First-principles data

| compound | system | theory | enthalpy of solution of La substituting for Nb [eV] | ΔH$_{sol}$(La on Nb site) at saturation [eV] | misfit volume of substitutional lanthanum on the niobium sublattice [Å3] | binding energy between a vacancy and substitutional lanthanum on the niobium site [eV] |
|---|---|---|---|---|---|---|
| rock salt niobium(IV) carbide | dilute limit of La doping | r2SCAN | 2.69 | 3.80 | 14.2 | 0.94 |